| Formula | Case | Theory | Remark | Lowest segregation energy relative to the same kind of site in bulk CoSi2 (negative if bound) [eV] |
|---|---|---|---|---|
| interstitial F at the Σ3 (112)[1-10] symmetric tilt grain boundary in fluorite CoSi2 | 0.96 solute atoms per nm² | RPBE | not checked against measurements | -2.40 |